Computed values

## bare β-Ga2O3(010), surface Ga atom (bonded to 3 O, and to Cl of the adsorbate; 0.1 Å below the adsorbate-free surface's top heavy atom; Ga-O 1.76 to 1.87 Å, Ga-adsorbate Cl 2.41 Å; one of 2 alike) beside reacted SiHCl3 (split into Cl2HSi (on Ga and O) and Cl (on Ga)), coverage 0.73 per nm²
PBEsol ΔSCF on r2SCAN+rVV10 geometries results
remark: its lab check passed, but had no case like this; the surface is metastable, as it has a lower form; its calibration, in a metal, may not carry over; other products may be lower
core-level Ga 2p3/2 binding energy (from the vacuum level of the adsorbate-free surface, calibrated to one measured line): 1123.09 eV

## clean GaN(10-10), surface Ga atom (bonded to 3 N, and to Cl of the adsorbate; 0.2 Å below the adsorbate-free surface's top heavy atom; one of 3 alike) beside reacted Si2Cl6 (split into Cl4Si2 (on Ga and N) and 2 × Cl (on Ga)), θ = 1.01 nm⁻²
r2SCAN ΔSCF on r2SCAN+rVV10 geometries results
remark: its lab check passed, but had no case like this; its calibration, in a metal, may not carry over; other products may be lower
core-level Ga 2p3/2 binding energy (from the vacuum level of the adsorbate-free surface, calibrated to one measured line): 1122.02 eV